Simulation summary

Task: estimate the LDA result for orthorhombic Na2Si2Se5 (Cmcm) (-2.25% biaxial strain in the (100) plane).
Answer: computed smallest direct gap 2.213 eV